Computed values

Compound; Space group; Case; Method; Result
beta-NaAlO₂; -; -; HSE06; theoretical E_gap 5.70 eV
BaCuCl₃; P2₁/c; temperature: 900, bands: hse06, doping: 19; Boltzmann transport with scattering in proportion to the density of states (r2SCAN's bands fitted to HSE06's, with spin-orbit coupling); "Seebeck coefficient at 900 K and an electron concentration of 10¹⁹ cm⁻³ (scattering rate proportional to the DOS) -328 μV K⁻¹; S (p = 10¹⁹ cm⁻³, T = 900 K, 1/τ ∝ DOS) 590 μV K⁻¹"